Mg2GeO4 (Fd-3m) (temperature: 300) was studied in r²SCAN, where its lattice thermal conductivity in its best direction at 300 K by the Boltzmann equation in r2SCAN equals 34.52 W/(m K), its mean lattice thermal conductivity with one isotope of each element at 300 K by the Boltzmann equation in r2SCAN equals 36.04 W/(m K), its share of the heat-carrying phonons' scattering that is by four-phonon collisions at 300 K by the Boltzmann equation in r2SCAN equals 2.4 %, its free path beyond which half of the heat is carried at 300 K by the Boltzmann equation in r2SCAN equals 119.9 nm, its lattice thermal conductivity along a at 300 K by the Boltzmann equation in r2SCAN equals 34.52 W/(m K) and its lattice thermal conductivity along b at 300 K by the Boltzmann equation in r2SCAN equals 34.52 W/(m K).